Calculated properties

formula & space group & functional & energy of a Pnma structure above this one [eV/atom] \\
\hline
Pt₃Si & C2/m & rev-vdW-DF2 & 0.009 \\
Ni₃Si₂ & Cmcm & rev-vdW-DF2 & 0.036 \\
beta-ZrSi & Cmcm & rev-vdW-DF2 & 0.001 \\